Within HSE06, C at the Sb position (C(Sb)) in rhombohedral Sb2Te3 (R-3m, rhombohedral) (atoms exchanged with reservoirs of the pure elements) (remark: an unsure finite-size correction; not checked against measurements) is found to have a formation energy with Fermi level in mid gap of 4.33 eV, a most stable charge with Fermi level in mid gap of 0.00 e, a formation energy with Fermi level at valence band top (charge +1) of 4.21 eV, a formation energy with Fermi level at valence band top (charge 0) of 4.33 eV and a formation energy with Fermi level at valence band top (charge -1) of 4.59 eV. Bis(ethylcyclopentadienyl)ruthenium adsorbed on a full inhibitor layer of 3-hexyne (bound by hexyne → C6H9* + ½ H2; 3.4 per nm²), less one molecule per cell, on bare Co(0001) slab (supercell area of 1.47 nm²) was studied in r2SCAN+rVV10 (remark: not checked against measurements), where its molecular adsorption energy (negative if bound) equals -0.82 eV. the aqueous reaction HF + H16Si10 (SMILES [SiH2]1[SiH]2[SiH2][SiH]3[SiH2][SiH]1[SiH2][SiH]([SiH2]2)[SiH2]3) → H15FSi10 (SMILES F[Si]12[SiH2][SiH]3[SiH2][SiH]([SiH2][SiH]([SiH2]3)[SiH2]1)[SiH2]2) + H2 (pure water as a continuum only, non-dissociated solutes at 1 mol/L) was studied in PBE0-D3(BJ)/SMD//B3LYP-D4 (remark: checked against only a few measurements; the continuum hydrates HF too weakly), where its Gibbs energy of reaction at 25 °C equals -60.0 kJ/mol. Within B3LYP-D4/C-PCM with no outer waters, [ReO3(O2)]⁻ dissolved in water (roughly trigonal bipyramidal, singlet, ligand bound by 2 O; ligand, in any protonation state: peroxide) is found to have a highest harmonic wavenumber of 986 cm-1. Within RPBE//rev-vdW-DF2, the reaction CHCHCHCHC* → CCHCHCHC* + H* on Rh(111) is found to have an activation barrier from the adsorbed reactant of 0.37 eV. Within r2SCAN+rVV10, TiN(111), with a full layer of O in the places of the next N, after adsorbing 9.7 F per nm² (cell area 0.93 nm²) (remark: a rebuilt layer, which a real surface needn't reach) is found to have a number of broken back bonds in the cell of 15. LiIrAl2 (Fm-3m, cubic) (monocrystalline with (111) top facet, current flow in the plane of that facet and normal to [10-1], zero surface specularity) was studied in r2SCAN + a Boltzmann size-effect model (remark: not checked against measurements; its bulk resistivity comes from a calculation that missed its lab check), where its thin-film resistivity at 295 K (5 nm thick) equals 17.6 μΩ cm, its thin-film resistivity at 295 K (10 nm thick) equals 13.7 μΩ cm and its thin-film resistivity at 295 K (20 nm thick) equals 11.7 μΩ cm. Within r2SCAN+rVV10, the reaction Si-Si + HF → Si-F + H-Si of one molecule with one Si-Si bond in amorphous H12Si108 (a-Si:H, 10 at.% H) (at one 2.43 Å bond picked for a low product, with the attacked Si bonded to 4 Si, and the leaving Si to 4 Si at angles of 62°, 91° and 119° to the bond) (remark: barely checked against measurements; a learned potential made the glass; other bonds change too; probably about 0.2 eV too low, to judge by coupled cluster on molecules; the highest of 2 saddles) is found to have an activation barrier (from the molecule's lowest state beside the bond) of 0.29 eV. Within r²SCAN, the Shockley partial of 30° character in InP (F-43m, cubic) (Burgers vector 1/6⟨112⟩, line along ⟨110⟩, glide plane (111), core structure: glide set, unreconstructed, dipole array with cores 20 Å apart) (remark: not checked against measurements; the cell has little or no gap, so it may not be converged) is found to have a core energy (core radius b, mean of the In and P cores) of 0.214 eV/Å and a line energy (core, elastic and stacking fault parts, mean of the In and P cores) of 0.412 eV/Å. Within optB88-vdW//rev-vdW-DF2, CH3CH2CH2(ads) → CH3CHCH2(ads) + H(ads) on Si-terminated RhSi(011) (MnP type, axes b < a < c) (remark: the same calculation in rev-vdW-DF2 missed its lab check) is found to have an activation barrier from the adsorbed reactant of 1.27 eV. SiH on the Si-terminated (111) surface of CoSi2 was studied in rev-vdW-DF2, where its net Bader charge on the adsorbate equals 0.26 e, its work function change on adsorption (one adsorbate per 1.12 nm²) equals -0.21 eV and its highest harmonic wavenumber of the adsorbate equals 2113 cm-1. Within PBEsol, the band of the O-H stretch of hydrogen-bonded OH bonded to Si (the higher in wavenumber of 2 such; 7 modes per cell) on α-quartz SiO2(0001) with 9.7 geminal silanols per nm² (simulation cell of 1.4 nm²) (remark: such values missed their lab check in r2SCAN+rVV10) is found to have a harmonic wavenumber (intensity-weighted mean) of 3377 cm-1. Within r2SCAN+rVV10, ZrCl4/a-Si3N4 (4.3 NH2 nm⁻², 4.3 NH nm⁻²) (non-dissociative adsorption, θ = 0.86 nm⁻²) (remark: not checked against measurements; one small patch, and a learned potential made the glass; the surface is metastable, as it has a lower form) is found to have an adsorption energy (negative if bound) of -2.08 eV. Cl on O's site in amorphous In-Ga oxide (In:Ga = 2:1) (at an O site originally bonded to In at 2.16 Å, In at 2.17 Å, In at 2.25 Å, In at 2.30 Å, Fermi level at the conduction band minimum, against ½Cl2 and ½O2) was studied in HSE06 (relaxed in HSE06) (remark: a learned potential made the glass; not checked against measurements; one site in one model; may include the glass's own relaxation), where its formation energy (charge +1) equals 1.90 eV and its formation energy (charge -1) equals 4.25 eV. Within HSE06-D3(BJ)//r2SCAN+rVV10, the reaction CH3* + H* → CH4(g) (recombinative desorption) at two neighbouring top atoms (Ga-CH3 and Ga-H) on otherwise H-terminated GaN(0001) under +1.5% in-plane strain (3/4 ML H, 1.08 nm² supercell) (remark: r2SCAN+rVV10 missed its lab check on barriers) is found to have an activation barrier of 2.63 eV and a reverse barrier (from the adsorbed products) of 0.65 eV. Within rev-vdW-DF2//r2SCAN+rVV10, the removal of one surface atom as SiCl2(g) on H-passivated Si(110) (one H per top Si atom) in which 2.4 H/nm² have been swapped for Cl (cell area 1.25 nm²) (remark: not checked against measurements; an upper bound) is found to have a removal energy (at the easiest site found, with any ligands taken from the surface) of 4.91 eV. Within DD-RSH-CAM, N at the O position (N(O)) in beta-Ga2O3 (C2/m, monoclinic) (4i Wyckoff site, 3 Ga neighbours, mean distance 1.87 Å) (remark: this method missed its lab check on levels) is found to have an emission width at 300 K (hole capture at charge -1) of 0.68 eV. Within PBEsol, ZrO2 with the monoclinic P21/c structure, Sc acceptors on 6.25% of the cation sublattice, O-site vacancies (1.56%) providing charge compensation (epitaxial constraint: polar phase (001), biaxial strain -3%, orientation of lowest energy for this phase, 1 SQS, Zr30Sc2O63) (remark: not checked against measurements) is found to have a shortest edge of the pseudocubic cell of 4.898 Å, a middle edge of the pseudocubic cell of 5.089 Å and a longest edge of the pseudocubic cell of 5.418 Å. NiAs-type RhTe was studied in RPBE (remark: not checked against measurements), where its product ρλ of resistivity and mean free path (constant mean free path, along a) equals 11.5 ×10⁻¹⁶ Ω m², its product ρλ of resistivity and mean free path (constant mean free path, along c) equals 7.87 ×10⁻¹⁶ Ω m² and its product ρλ of resistivity and mean free path (constant mean free path, averaged over directions) equals 9.96 ×10⁻¹⁶ Ω m². Within optB88-vdW//rev-vdW-DF2, dissociation of adsorbed CH3CH2C into adsorbed CH3CHC and an adsorbed H atom on Ni-terminated δ-Ni2Si(100) (axes b < a < c) (remark: the same calculation in rev-vdW-DF2 missed its lab check) is found to have an activation barrier from the adsorbed reactant of 0.41 eV. Within r2SCAN+rVV10//rev-vdW-DF2, the reaction Co(Cp)* → Co* + (Cp)* on Al/Co-terminated CoAl(110) (remark: this method puts whole depositions too far uphill; the energy of spin polarization is rev-vdW-DF2's; the program warned about an electronic state; the slab's lower magnetic state isn't used) is found to have a reaction energy (each species adsorbed separately) of 0.85 eV. Within r2SCAN-D4//ωB97X-D3(BJ), the gas-phase ion-pair process e⁻ + Mo(NH2)4 → Mo(NH2)3⁺ + NH2⁻ + e⁻ (remark: not checked against measurements) is found to have a thermochemical threshold energy at 0 K of 8.78 eV. The reaction HfCp(NMe2)3 → C11H22HfN3* + H* (by C-H scission; HfCp(NMe2)3 = (cyclopentadienyl)tris(dimethylamido)hafnium) at a full inhibitor layer of methanesulfonic acid (bound by MeSO3H → CH3SO3* + ½ H2; 5.4 per nm²) on bare Cu(111) slab (supercell area of 1.48 nm²) was studied in r2SCAN+rVV10 (remark: not checked against measurements; a spectator ligand has slipped on or left its metal; the inhibitors move aside, over an unknown barrier; the reference layer relaxed to a lower form), where its reaction energy (from the separated reactants to the adsorbed products) equals -0.08 eV. an isolated neutral Ni–As atom pair (classical trajectories on the repulsive branch of the lowest potential curve found, at the stated c.m. energy) was studied in scalar-relativistic ωB97M-V (remark: not checked against measurements), where its momentum-transfer cross section (at 100 eV) equals 3.56 Å², its momentum-transfer cross section (at 300 eV) equals 2.30 Å², its momentum-transfer cross section (at 1000 eV) equals 1.25 Å² and its momentum-transfer cross section (at 3000 eV) equals 0.631 Å².